1. V5RhAl2 (space group P-4m2): hybrid DFT (HSE06) (remark: doubtful: it includes the strain energy of another functional's geometry) formation energy per atom -0.4 eV/atom
2. tetraindium triselenide (In4Se3) (space group R-3m): PET-MAD-S 1.6 (machine-learned potential) formation energy per atom -0.5 eV/atom
3. nickel monogermanide (NiGe) (space group P4/nmm): DFT (r2SCAN) formation energy per atom -0.1 eV/atom
4. HfTiMoCu (space group P4mm): DFT-LDA formation energy per atom -0.1 eV/atom
5. titanium orthosilicate (TiSiO4) (space group Cmmm): rMS-RPBEl formation energy per atom -2.6 eV/atom
6. Ga2Al5As7 (space group R3m): AM05 (remark: doubtful: it includes the strain energy of another functional's geometry) formation energy per atom -0.4 eV/atom
7. HfTaW4C4 (space group P2/m): SG4 formation energy per atom -0.4 eV/atom
8. Ti4C2AsP (space group P-6m2): DFT (PBEsol) formation energy per atom -1.1 eV/atom
9. CaSc2Te3 (space group P-3m1): DFT (PBEsol) formation energy per atom -1.3 eV/atom
10. zinc carbodiimide (ZnCN2) (space group I-42d): PET-OMat-S (machine-learned potential) formation energy per atom -0.1 eV/atom
11. AlSi3C3N (space group Pm): SCAN+rVV10 formation energy per atom -0.6 eV/atom
12. SbSO (space group I4/mmm): DFT (PBEsol) formation energy per atom -0.8 eV/atom
13. Ru3IrNi2 (space group P3m1): DFT (PBEsol) formation energy per atom 0.1 eV/atom
14. Mg6SO3Se2 (space group P1): hybrid DFT (HSE06) formation energy per atom -1.9 eV/atom
15. AgAlGeSe4 (space group I-4): DFT (PBEsol) formation energy per atom -0.4 eV/atom
16. silver tetrathiotungstate (Ag2WS4) (space group I-42m): hybrid DFT (HSE06) (remark: doubtful: it includes the strain energy of another functional's geometry) formation energy per atom -0.3 eV/atom
17. monoclinic yttrium sesquioxide (space group C2/m): DFT (r2SCAN) formation energy per atom -3.9 eV/atom; vs observed: Y2O3 (Ia-3): formation enthalpy = -440 kcal/mol (298 K)
18. ZnCdGa4O8 (space group C2/m): PBEsol+D3(BJ) (remark: doubtful: it includes the strain energy of another functional's geometry) formation energy per atom -1.9 eV/atom
19. ordered W0.5Mo0.5Pt (space group Pmmm): DFT (r2SCAN) formation energy per atom -0.2 eV/atom
20. CsNaCdO2 (space group C2/m): DFT-LDA formation energy per atom -1.3 eV/atom
21. ordered Ga0.8Al0.2P0.2As0.8 (space group R3m): DFT (r2SCAN) formation energy per atom -0.5 eV/atom
22. Mg4HgZnO6 (space group C2/m): DFT (PBEsol) formation energy per atom -2.0 eV/atom
23. MgSiPAs (space group I212121): MACE-MPA-0+D3(BJ) (machine-learned potential) formation energy per atom -0.3 eV/atom
24. Cu2Ga2O5 (space group R3m): SevenNet-l3i5 (machine-learned potential) formation energy per atom -1.1 eV/atom
25. Zn2SeS (space group Cm): PET-OMat-S (machine-learned potential) formation energy per atom -0.8 eV/atom
26. Ta2NiAl3 (space group P63/mmc): vdW-DF-cx formation energy per atom -0.5 eV/atom
27. Cu2Ga2SSe3 (space group C2): SevenNet-0 (machine-learned potential) formation energy per atom -0.5 eV/atom
28. Ba3SrHf2Se4S4 (space group P1): MACE-MPA-0 (machine-learned potential) formation energy per atom -1.8 eV/atom
29. AgMg2AlO4 (space group I-42m): r2SCAN+rVV10 formation energy per atom -2.5 eV/atom
30. HfInSeS (space group R3m): hybrid DFT (HSE06) formation energy per atom -1.1 eV/atom
31. CaRhGa (space group P4/nmm): hybrid DFT (HSE06) formation energy per atom -0.8 eV/atom
32. TaMoNiAl (space group F-43m): RPA@r2SCAN formation energy per atom -0.1 eV/atom